Computed values

[r²SCAN on r²SCAN+rVV10 geometries] uncovered (110) face of tungsten, surface W atom (bonded to 10 W, and to 2 C and Mo of the adsorbate; 0.1 Å above the adsorbate-free surface's top heavy atom) beside reacted Mo(CO)6 (split into C5MoO5 (on W) and CO (on W)), adsorbed at a surface density of 0.88 × 10¹⁴ per cm² (remark: other products may be lower): ground-state partial charge on W from Bader analysis = 0.42 e, Bader atomic charge q(W) in the core-hole final state, hole charge counted = -0.16 e
[r2SCAN] 2H-tungsten disulfide in P6_3/mmc, complex formed by a Cl dopant on a S site and a H interstitial, 2H polytype, at the measured lattice, charge 0, atom: W with 1 H at 1.62 Å and 5 S at 2.38 to 2.39 Å, 1.6 Å from the defect: ground-state q_Bader(W) = 1.27 e, shift in the QTAIM atomic charge of W from its value in the defect-free crystal = -0.09 e